Computed values

BH3 adsorbed on N(CH3)2-precovered Mo(110) with 4.5 N(CH3)2 per nm², supercell area of 1.12 nm²; rev-vdW-DF2 (remark: the layer rearranges into a higher form than its reference, and a lower one may exist); nearest-neighbour B_ads–Mo_surf distance 2.22 angstrom; nearest-neighbour H_ads–Mo_surf distance 1.93 angstrom; longest B–H bond in the adsorbed species 1.30 angstrom